Simulation summary

With r2SCAN, we obtain for Sr2Pt4CuAl3 (P-4m2) a states at the Fermi level of 0.40 per eV per atom.